Computed values

compound & symmetry & method & total DOS at the Fermi energy calculated with SOC [per eV per atom] \\
\hline
AuLa2NNi & P4/mmm & r2SCAN & 0.75 \\